Simulation summary

Ti3Nb3Ge2Si (10-10) surface in P-62m, #189, 17.7-Å-thick slab / DFT-PBEsol / WF: 4.2 eV
PdPtGe (1 0 0) surface in P4/nmm, #129, 5.7-Å-thick slab / DFT-PBEsol / WF: 4.9 eV
CaRuIrSi2 (1 0 0) surface in I-4m2, #119, 8.2-Å-thick slab / DFT (LDA) / WF: 4.5 eV
ordered Zr0.5Ti0.5As (11-20) surface in P-3m1, #164, 9.2-Å-thick slab / SG4 / WF: 3.9 eV
MgZr3N4 (1 0 0) surface in I4/mmm, #139, 9.0-Å-thick slab / DFT-PBEsol / WF: 2.4 eV
TiMnRh2 (1 1 0) surface in P4/mmm, #123, 6.5-Å-thick slab / DFT-PBEsol / WF: 4.6 eV
ordered Sn0.4Si0.2Ge0.4 (0 1 0) surface in C2/m, #12, 5.7-Å-thick slab / DFT (r2SCAN) / WF: 4.3 eV
Li4IrO5 (1 1 0) surface in I4/m, #87, 9.4-Å-thick slab / hybrid DFT (HSE06) / WF: 5.1 eV
Y4RuCu3 (1 1 0) surface in P4/mmm, #123, 9.6-Å-thick slab / DFT-PBEsol / WF: 3.4 eV
CaPdNiAl5 in Imm2, (100) surface, 9.8 Å film / DFT (r2SCAN) / WF: 4.1 eV
Y2FeC2 (0 0 1) surface in C2/m, #12, 22.5-Å-thick slab / DFT-PBEsol / WF: 2.5 eV
WRu2Si (1 1 0) surface in P4/mmm, #123, 4.0-Å-thick slab / r²SCAN+SOC / WF: 4.7 eV
InSbO3, Hg substituting for In in a sheet, 1 in 6 / DFT (r2SCAN) / WF: 5.6 eV
WPd3 (1 0 0) surface in Pmmn, #59, 6.8-Å-thick slab / rev-vdW-DF2 / WF: 5.1 eV
MgRh2Si (0 0 1) surface in Cmcm, #63, 17.5-Å-thick slab / HISS / WF: 3.8 eV
Ca2MgRh3 (10-10) surface in P6_3/mmc, #194, 4.7-Å-thick slab / BLYP / WF: 1.8 eV